BiGaO₃ (R3c) was studied in r²SCAN, where its theoretical band gap equals 3.56 eV.
Ti₆HfAl (P-6m2) ((0001) plane strained biaxially by +1%, remaining dimensions unchanged) was studied in PBEsol, where its theoretical band gap equals 0.00 eV.